{"formula": "nitrided SiO2 on 4H-SiC(11-20)", "case": "C atom (bonded to 4 Si at 1.83 to 1.91 Å; 2.2 Å from the defect's centre; 2.2 Å into the 4H-SiC from the interface) at interstitial H (charge -1; 3.7 Å into the 4H-SiC from the interface) in a stack", "xc": "r²SCAN ΔSCF on HSE06 geometries", "remark": "atoms' shifts narrowly missed their lab check; one small model of the interface", "core-level C 1s binding-energy shift (relative to the mean line inside the 4H-SiC without the defect) [eV]": -0.68}
{"formula": "a-InGaZnO (In:Ga:Zn = 2:3:1)", "case": "O atom (bonded to 2 In and 1 Ga; 3.10 Å from the defect) at an O vacancy holding two H (charge 0; as two H on metals; the missing O was bonded to 2 In and 1 Ga; nearest metals Ga at 1.8 Å, In at 2.1 Å, In at 2.5 Å, Ga at 3.0 Å and Zn at 3.0 Å)", "xc": "r²SCAN", "remark": "such values missed their lab check; a learned potential made the glass", "quadrupole coupling C_Q of ¹⁷O [MHz]": 5.82, "field-gradient asymmetry η": 0.45}
{"formula": "non-crystalline Si4O5N2", "case": "reaction Si-N + HBr → Si-Br + H-N of one molecule with one Si-N bond, at one 1.73 Å bond picked as typical, with the attacked Si bonded to 2 O and 2 N, and the leaving N to 3 Si at angles of 107° and 129° to the bond", "xc": "rev-vdW-DF2 on r²SCAN+rVV10 geometries", "remark": "barely checked against measurements; a learned potential made the glass; probably about 0.2 eV too low, to judge by coupled cluster on molecules; the highest of 2 saddles; the attacked bond doesn't fully break", "transition-state energy (relative to the free gas and the empty glass) [eV]": 1.67, "activation barrier (from the molecule's lowest state beside the bond) [eV]": 2.06}
{"formula": "Cu", "sg": "Fm-3m, No. 225", "case": "solute Au on the (100) surface, unreconstructed, with the step along [011], on the vicinal (9 -1 1) surface with terraces 11.4 Å wide, one Au per 7.6 Å of step, with Au in place of a top-layer Cu atom in the terrace's middle", "xc": "GGA-PBEsol", "remark": "converged only to about 0.04 eV", "change in the work function from the clean surface's [eV]": 0.06}
{"formula": "a-InGaZnO (In:Ga:Zn = 3:1:2)", "case": "H atom (neighbours Zn at 1.62 Å (which has 3 O), In at 2.07 Å (6 O); nearest O at 2.42 and 2.54 Å) at an O vacancy holding two H (charge 0; as two H on metals; the missing O was bonded to 1 In and 2 Zn; nearest metals Zn at 2.0 Å, In at 2.0 Å, Zn at 2.3 Å, In at 3.2 Å and Ga at 3.5 Å)", "xc": "LAK on r²SCAN geometries", "remark": "such values missed their lab check, which had only other elements; a learned potential made the glass", "quadrupole coupling C_Q of ²H [MHz]": 0.055, "field-gradient asymmetry η": 0.46}
{"formula": "OH on CO-precovered Rh(211) (9.4 CO/nm²)", "case": "1.07 nm² cell", "xc": "r²SCAN+rVV10//rev-vdW-DF2", "remark": "the same calculation in rev-vdW-DF2 missed its lab check on clean surfaces; the slab's lower magnetic state isn't used", "formation energy (against H2O(g) and H2(g)) [eV]": -0.18, "change in adsorption energy from the clean surface (positive if weaker) [eV]": 0.52}
{"formula": "aqueous Si-O scission with H3PO4 as the etching species (SiF3-OSiH3 cluster for SiO2)", "case": "1 further explicit water, etchant at 1 mol/L, a second alternative to the lowest path found, associative path", "xc": "ωB97M-V/SMD//B3LYP-D4", "remark": "this method missed its lab check", "Gibbs energy barrier at 25 °C (largest rise from the reactants or any minimum reached first) [kJ/mol]": 57.6}
{"formula": "α-Al2O3", "sg": "R-3c, No. 167", "case": "P_{i}, charge -1", "xc": "r²SCAN", "distance from P to Al (the 4th nearest Al) [Å]": 2.21, "stretching force constant between P and Al (the 4th nearest Al) [eV/Å²]": 10.5}
{"formula": "product complex of the gas-phase ligand exchange Mo((CH3)3CN)2Cl2 + Al(CH3)3 → Mo((CH3)3CN)2(CH3)Cl + Al(CH3)2Cl", "case": "singlet", "xc": "ωB97X-D3(BJ)", "Al-Cl distance (bond that the reaction forms) [Å]": 2.26, "Al-Cl Mayer bond order (bond that the reaction forms)": 0.63}
{"formula": "Ru", "sg": "P63/mmc", "case": "Al-O pair (Al on Ru's site and interstitial O), 96-site supercell, 1.75 Å apart, sharing no host neighbours, O beside 3 Ru", "xc": "PBEsol on rescaled r²SCAN geometries", "remark": "not checked against measurements", "binding energy (positive if they attract) [eV]": 0.845}
{"formula": "an O vacancy near the interface of amorphous Al2O3 on monolayer WSe2", "case": "2.1 Å into the amorphous Al2O3 from interface 2, at a site bonded to 3 Al", "xc": "TASK", "remark": "one site in one model; shallow levels aren't counted", "stable charge across the gap of monolayer WSe2 [e]": 0.00}
{"formula": "bare, unpassivated (-111) surface of the monoclinic polymorph of ZrO2", "case": "surface O atom (bonded to 2 Zr, and to Mg of the adsorbate; level with the adsorbate-free surface's top heavy atom) beside intact adsorbed MgCp2, coverage 0.75 per nm²", "xc": "r²SCAN ΔSCF on r²SCAN+rVV10 geometries", "remark": "its lab check passed, but had no case like this; partly dissociated, with a bond stretched by over 18%", "core-level O 1s binding energy (from the vacuum level of the adsorbate-free surface, calibrated to one measured line) [eV]": 534.68, "core-level O 1s binding-energy shift (relative to the substrate's own line) [eV]": -0.47, "initial-state part of the O 1s shift (relative to the substrate's own line) [eV]": -0.71, "final-state (screening) part of the O 1s shift (relative to the substrate's own line) [eV]": 0.24}
{"formula": "GaN", "case": "N_{i}–Si_{Ga} complex, charge +1, Cs symmetry, local vibrational mode: the 6th highest of 11, mostly of atoms other than the defect's N and Si", "xc": "r²SCAN", "remark": "may lie within the host's longitudinal optical band", "isotope shift of the harmonic wavenumber (³⁰Si in place of ²⁸Si at the defect's Si) [cm-1]": -2.1}
{"formula": "reaction Ir(cod)(Cp)* + O* → Ir(cod)* + cyclo[CH(O)CHCHCHCH]* on Ir(100)", "case": "cod: 1,5-cyclooctadiene", "xc": "RPBE//rev-vdW-DF2", "remark": "this method puts whole depositions too far uphill", "reaction energy (each species adsorbed separately) [eV]": -2.48}
{"formula": "interstitial O in non-crystalline In2O3", "case": "charge -2, as an oxide ion, with O bonded to In at 2.16 Å, In at 2.18 Å, In at 2.20 Å, In at 2.27 Å", "xc": "r²SCAN", "remark": "a learned potential made the glass", "highest harmonic wavenumber of the defect's atoms, with the host held [cm-1]": 525}
{"formula": "reaction cyclo[CH(Si)CHCHCHCH]* → (Cp)* + Si* on Si-terminated HfSi(210) (axes b < c < a)", "xc": "optB88-vdW//rev-vdW-DF2", "remark": "not checked against measurements", "reaction energy (each species adsorbed separately) [eV]": -0.91}
{"formula": "monoclinic HfO2", "sg": "P21/c", "case": "Sc on Hf's site next to Ta on Hf's site, in its lowest form at each charge", "xc": "HSE", "remark": "not checked against measurements", "relaxation volume (charge -1, Fermi level at the valence band top) [Å³]": -1.2, "relaxation volume (charge -1, Fermi level at the conduction band bottom) [Å³]": -1.2}
{"formula": "elementary step N(CH3)3* + * → CH3N(CH2)CH3* + H* on Ni2Al3(10-11) with Al termination", "xc": "RPBE//rev-vdW-DF2", "remark": "not checked against measurements", "reaction energy (each species adsorbed separately) [eV]": -0.49}
{"formula": "Al3Sc", "sg": "Pm-3m", "case": "Sb on Sc's site", "xc": "optB86b-vdW on r²SCAN geometries", "remark": "not checked against measurements", "solution energy (against bulk Sb and bulk Sc) [eV]": 4.14}
{"formula": "3.0×10²¹ cm⁻³ Ti-doped SiC (polytype 4H, P63mc, Si-site dopant fraction 6.25%)", "case": "periodic array of neutral dopants, site beside 4 C (quasi-cubic), at the undoped r2SCAN lattice, site symmetry 3m, no spin-orbit coupling", "xc": "LAK on r²SCAN geometries", "remark": "not checked against measurements; another form is close in energy, and other methods may prefer it", "shift of the valence band edge on doping (aligned at the host's cores) [eV]": -0.139, "spectral weight kept by the valence band edge [%]": 87, "share of the valence band edge on Ti [%]": 1.0, "shift of the conduction band edge on doping (aligned at the host's cores) [eV]": -0.028, "spectral weight kept by the conduction band edge [%]": 76, "share of the conduction band edge on Ti [%]": 26}
{"formula": "the reaction Cu(hfac)(cod)* → Cu(hfac)* + cod* on Al-terminated θ-CuAl2(001) precovered with 1.6 CH3CH(CH2)CH3 per nm²", "case": "1.83 nm² cell, cod: 1,5-cyclooctadiene, hfac: hexafluoroacetylacetonate", "xc": "harmonic transition-state theory on rev-vdW-DF2", "remark": "this method missed its lab check on clean surfaces' barriers; the surface itself rearranges; an adsorbed state may be short-lived; it may split as it lands; the layer has a lower arrangement that the search missed; the saddle has no imaginary mode on a rigid slab; the layer rearranges into a lower form than its reference; may be too fast, as any rise to the separated fragments isn't counted; further bonds break past the saddle", "log10 of the forward rate constant in s⁻¹ (200 °C)": 1.7, "log10 of the forward rate constant in s⁻¹ (300 °C)": 3.7, "log10 of the forward rate constant in s⁻¹ (400 °C)": 5.2}
{"formula": "polar o-ZrO2 with 3.12% of the cations replaced by Be and 1.56% of the O sites left vacant as compensation", "case": "clamped to the polar phase's (111) plane at 0% biaxial strain, in its own lowest orientation, one quasi-random Zr31BeO63 cell", "xc": "r²SCAN", "remark": "not checked against measurements", "shortest edge of the pseudocubic cell [Å]": 5.079, "middle edge of the pseudocubic cell [Å]": 5.086, "longest edge of the pseudocubic cell [Å]": 5.291}
{"formula": "gaseous Sc(NH2)(OiPr)2⁺", "case": "doublet, cation of: amidodiisopropoxoscandium", "xc": "ωB97X-D3(BJ)", "Hirshfeld charge on the Sc atom [e]": 0.91, "Hirshfeld charge on the amido ligand [e]": 0.33, "Hirshfeld charge on each isopropoxo ligand [e]": -0.12, "Hirshfeld spin population on the Sc atom": 0.04, "Hirshfeld spin population on the amido ligand": 0.95, "Hirshfeld spin population on each isopropoxo ligand": 0.00}
{"formula": "Si2N2O (amorphous, surface groups per nm²: 1.7 NH2, 3.4 OH, 3.4 NH)", "case": "etch step (*N)(*O)2Si(OH) + H2O(g) → (*N)(*O)Si(OH)2 + *OH (H2O breaking the Si-O back bond), at the Si that starts bonded to O at 1.62, O at 1.63, O at 1.63 and N at 1.71 Å, whose 1.63 Å bond breaks, 1.18 nm² cell", "xc": "r²SCAN+rVV10", "remark": "its edge-sharing tetrahedra may be unusually reactive; one patch of a glass that a learned potential made; one site of one small amorphous model; the surface is metastable, as it has a lower form", "length of the new Si-O bond in the product [Å]": 1.66, "length of the new O-H bond in the product [Å]": 0.97}